Computed values

Task: estimate the r2SCAN meta-GGA result for an O atom (bonded to 2 In and 1 Ga; 2.75 Å from the defect) at interstitial H (charge -1; as H on metal; nearest metals In at 1.8 Å, Ga at 2.7 Å, Zn at 2.8 Å, Ga at 3.1 Å and In at 3.3 Å) in low-density amorphous InGaZnO₄ (4.75 g/cm³) (remark: such values missed their lab check; a learned potential made the glass; usually not the lowest form at this charge).
Answer: ¹⁷O quadrupolar coupling constant C_Q 4.87 MHz and EFG tensor asymmetry 0.81